Computed values

RPBE//r2SCAN+rVV10 run on Si(111), with one H on each top Si atom, after adsorbing 1.7 H per nm², removal of one surface atom as SiH2(g), 1.15 nm² cell (remark: not checked against measurements; a rebuilt layer, which a real surface needn't reach; an upper bound) finished: ΔE_removal at the most favorable site found, with any ligands drawn from the surface = 3.81 eV
r2SCAN+rVV10 run on hydroxylated β-Ga2O3(010), with 5.8 terminal OH and 5.8 bridging OH per nm², after replacing 8.7 OH per nm² by F, removal of one surface atom as GaF3(g), 1.37 nm² cell (remark: not checked against measurements; a rebuilt layer, which a real surface needn't reach; an upper bound) finished: ΔE_removal at the most favorable site found, with any ligands drawn from the surface = 5.25 eV
RPBE//r2SCAN+rVV10 run on Si0.5Ge0.5(100) with 19.6 O atoms per nm² adsorbed onto its 2×1 phase of doubly H-occupied dimers (one H on each atom), removal of one surface atom as SiH(g), periodic surface cell, 1.23 nm² in area (remark: not checked against measurements; a rebuilt layer, which a real surface needn't reach; an upper bound; one random arrangement of the alloy) finished: ΔE_removal at the most favorable site found, with any ligands drawn from the surface = 7.07 eV
rev-vdW-DF2//r2SCAN+rVV10 run on monolayer MoS2 with 11.5 S per nm² replaced by F, removal of one surface atom as MoF6(g), periodic surface cell, 1.40 nm² in area (remark: not checked against measurements; an upper bound) finished: ΔE_removal at the most favorable site found, with any ligands drawn from the surface = 11.23 eV
r2SCAN+rVV10 run on O-covered NiAl(110) at a coverage of 26.0 O atoms/nm², starting from the clean surface, removal of one surface atom as AlO(g), periodic surface cell, 0.92 nm² in area (remark: not checked against measurements; a rebuilt layer, which a real surface needn't reach; an upper bound) finished: ΔE_removal at the most favorable site found, with any ligands drawn from the surface = 9.80 eV
HSE06//r2SCAN+rVV10 run on F-covered InP(110) at a coverage of 4.1 F atoms/nm², starting from the clean surface, removal of one surface atom as InF3(g), periodic surface cell, 1.47 nm² in area (remark: not checked against measurements; a rebuilt layer, which a real surface needn't reach; an upper bound) finished: ΔE_removal at the most favorable site found, with any ligands drawn from the surface = 4.33 eV
RPBE//r2SCAN+rVV10 run on β-Si3N4(0001) surface with NH2 and NH densities of 6.0 and 6.0 per nm², after 1.3 HCl per nm² were adsorbed, removal of one surface atom as NH3(g), periodic surface cell, 1.50 nm² in area (remark: not checked against measurements; an upper bound) finished: ΔE_removal at the most favorable site found, with any ligands drawn from the surface = 0.33 eV
rev-vdW-DF2//r2SCAN+rVV10 run on initially bare TiN(100) after substitution of 2.8 N per nm², each by 3 Cl, removal of one surface atom as Ti(g), periodic surface cell, 0.71 nm² in area (remark: not checked against measurements; a rebuilt layer, which a real surface needn't reach; an upper bound) finished: ΔE_removal at the most favorable site found, with any ligands drawn from the surface = 7.43 eV
HSE06//r2SCAN+rVV10 run on hydroxylated m-HfO2(001) (7.6 bridging OH/nm²) after adsorption of 3.8 HF/nm², removal of one surface atom as HfF4(g), periodic surface cell, 1.05 nm² in area (remark: not checked against measurements; an upper bound) finished: ΔE_removal at the most favorable site found, with any ligands drawn from the surface = 5.17 eV
RPBE//r2SCAN+rVV10 run on (111)-oriented bixbyite-phase In2O3 with HBr adsorbed on its previously bare surface at an areal density of 6.8 nm⁻², removal of one surface atom as InBr3(g), periodic surface cell, 1.78 nm² in area (remark: not checked against measurements; a rebuilt layer, which a real surface needn't reach; an upper bound) finished: ΔE_removal at the most favorable site found, with any ligands drawn from the surface = 0.46 eV
rev-vdW-DF2//r2SCAN+rVV10 run on OH-covered am-SiO2 in a rearranged geometry, with 4.1 × 10¹⁴ OH/cm² replaced by Cl, removal of one surface atom as SiCl4(g), periodic surface cell, 1.45 nm² in area (remark: not checked against measurements; a rebuilt layer, which a real surface needn't reach; an upper bound; one patch of a glass that a learned potential made) finished: ΔE_removal at the most favorable site found, with any ligands drawn from the surface = 8.21 eV
RPBE//r2SCAN+rVV10 run on bare Mo(110) following sulfur adsorption, 3.6 × 10¹⁴ cm⁻² S added, removal of one surface atom as Mo(g), periodic surface cell, 0.84 nm² in area (remark: not checked against measurements; an upper bound) finished: ΔE_removal at the most favorable site found, with any ligands drawn from the surface = 6.65 eV
RPBE//r2SCAN+rVV10 run on 4H-SiC(0001), with one H on each top Si atom, after adsorbing 6.1 HF per nm², removal of one surface atom as SiF4(g), 0.98 nm² cell (remark: not checked against measurements; a rebuilt layer, which a real surface needn't reach; an upper bound; on the hexagonally stacked one of this polytype's two terraces) finished: ΔE_removal at the most favorable site found, with any ligands drawn from the surface = 2.52 eV
RPBE//r2SCAN+rVV10 run on bare Cu(100) following hydrogen adsorption, 23.7 × 10¹⁴ cm⁻² H added, removal of one surface atom as CuH(g), periodic surface cell, 1.01 nm² in area (remark: not checked against measurements; a rebuilt layer, which a real surface needn't reach; an upper bound) finished: ΔE_removal at the most favorable site found, with any ligands drawn from the surface = 2.16 eV
rev-vdW-DF2//r2SCAN+rVV10 run on rearranged hexagonal La2O3(0001) surface, hydroxylated with OH groups, with 7.5 Br/nm² substituted one-for-one for OH, removal of one surface atom as LaBr3(g), periodic surface cell, 1.20 nm² in area (remark: not checked against measurements; a rebuilt layer, which a real surface needn't reach; an upper bound) finished: ΔE_removal at the most favorable site found, with any ligands drawn from the surface = 5.77 eV
HSE06//r2SCAN+rVV10 run on initially clean amorphous Al2O3 after adsorption of 5.4 HCl/nm², removal of one surface atom as AlCl3(g), periodic surface cell, 1.11 nm² in area (remark: not checked against measurements; a rebuilt layer, which a real surface needn't reach; an upper bound; one patch of a glass that a learned potential made) finished: ΔE_removal at the most favorable site found, with any ligands drawn from the surface = 2.25 eV